Calculated properties

| formula | symmetry | case | functional | result |
|---|---|---|---|---|
| ScCu₂Si₂ | I4/mmm | under 16 GPa | v2-sregTM | near-Fermi-level density of states (DOS, window half-width ≈ 0.2 eV) 0.219 states/eV per atom |
| Zr₂CoPtCu₂Sn₂ | P4̄m2 | - | MACE-MPA-0 (machine-learned potential) | cell volume per atom 17 Å^3/atom |
| Ge₅S₂Se₃ | I4/mmm | - | PET-MAD-S 1.6 (machine-learned potential) | formation energy from the elements -0.1 eV per atom |
| LiAu₄ | Immm | - | vdW-DF-cx | near-Fermi-level density of states (DOS, window half-width ≈ 0.2 eV) 0.281 states/eV per atom |